Simulation summary

1. Si6 Ta1 W2 in C222: DFT-r2SCAN unscreened plasma energy of free electrons 2.97 eV, least unscreened plasma energy over polarisations 2.21 eV, sunlight absorbed by an opaque piece 51 %, daylight through a 10 nm film 16 %, width of hyperbolic range 0.05 eV, mean interband ε2 from 800 to 2500 nm 12